Calculated properties

LaNiGaSi in Cmcm by PBEsol → volume 18.4 Å³ per atom
InGa2P2Sb in Imm2 by PBEsol → volume 24.3 Å³ per atom
In5PAs4 in Imm2 by MACE-MPA-0 (machine-learned potential) → volume 29.0 Å³ per atom
CaLuSi2 in Amm2 by r²SCAN+D3(BJ) → volume 21.1 Å³ per atom
Y2Zr2O7 in Fd-3m, +2.4% [001] uniaxial strain by PBEsol → volume 13.1 Å³ per atom
LuHBrI in P-3m1, P-3m1 site ordering, fraction of unlike pairs = 10% by rev-vdW-DF2 → volume 23.0 Å³ per atom
Zr3TaC2 in P-3m1 by OFR2 → volume 16.1 Å³ per atom
Cu2Te in P21/c by HSE06+D3(BJ) → volume 16.7 Å³ per atom